Ti2C (Fd-3m) by r2SCAN → E_form -0.75 eV/atom
MoO3 (C2/m) by r²SCAN+rVV10 → E_form -2.02 eV/atom [lab value: MoO3 (Pnma): formation enthalpy = -176.5 kcal/mol, or -1.913 eV/atom (291 K)]
Zr2B2C (P63/mmc) by PBEsol → E_form -0.99 eV/atom
BaPbAl4O8 (Ama2, No. 40) by r2SCAN → E_form -3.01 eV/atom
CuO (Pm-3m, No. 221) by r²SCAN+U → E_form -0.40 eV/atom [lab value: CuO (C2/c): formation enthalpy = -157 kJ/mol (298 K)]
NaCuO2 (C2/m, No. 12) by r²SCAN+rVV10 → E_form -1.19 eV/atom
CsNaY3(O2)F9 (Amm2, No. 38) by r²SCAN+rVV10 → E_form -3.75 eV/atom
ScTe2 (P-3m1, No. 164) by r²SCAN+rVV10 → E_form -1.04 eV/atom
Ir3AlGe3 (P41212) by r2SCAN → E_form -0.46 eV/atom
Ta6O (P-1, No. 2) by r2SCAN → E_form -0.60 eV/atom
Li3Ti2O5 (Immm) by r²SCAN+U → E_form -2.84 eV/atom
Re3Ru2OsB9 (R3m, No. 160) by r2SCAN → E_form -0.34 eV/atom
CuCd2InS4 (I-4, No. 82) by r²SCAN+rVV10 → E_form -0.70 eV/atom
Cs4HgGa12Sb6P4 (R-3, No. 148) by r2SCAN → E_form -0.36 eV/atom
Gd2O2Te (I4/mmm, No. 139) by r2SCAN → E_form -3.19 eV/atom
Li2In3Sn3 (I-4m2, No. 119) by r2SCAN → E_form -0.21 eV/atom
Zn2GeS4 (I-42m, No. 121) by r2SCAN → E_form -0.73 eV/atom
LaAgHf2N4 (P-3m1, No. 164) by r2SCAN → E_form -1.35 eV/atom
Ge2AsP (P63mc) by r²SCAN+rVV10 → E_form -0.01 eV/atom
KO2 (C2/c, No. 15) by HSE06+D3 → E_form -0.93 eV/atom [lab value: KO2 (CaC2 type, I4/mmm): formation enthalpy = -285 kJ/mol]
Sr3Hf2O7 (Cmc2_1, No. 36) by HSE06 → E_form -3.34 eV/atom
RbNb6S8 (P-6, No. 174) by r2SCAN → E_form -1.36 eV/atom
CuTa3O8 (Ibam) by r²SCANh → E_form -2.76 eV/atom
YIn2O2 (R-3m, No. 166) by r2SCAN → E_form -2.14 eV/atom
LuAlTeO6 (P312) by HSE06 → E_form -2.42 eV/atom
Sc4HfP5 (P6_3/mmc, No. 194) by r2SCAN → E_form -1.61 eV/atom
BeZr6Cl12 (R-3, No. 148) by r2SCAN → E_form -1.90 eV/atom
Tc2GaAlGeSi (P4mm) by HSEsol → E_form -0.63 eV/atom
Na5Cu3Ti4O12 (C2/m, No. 12) by r²SCANh → E_form -2.42 eV/atom
SiO2 (P-62c) by r2SCAN → E_form -3.02 eV/atom [lab value: SiO2 (phase not stated): formation enthalpy = -217.5 kcal/mol (298 K, rotating bomb calorimetry)]
Cu4Zn5Al (R-3m, No. 166) by r2SCAN → E_form -0.12 eV/atom
Nb2CS2 (P3m1) by HSE06+D3 → E_form -1.06 eV/atom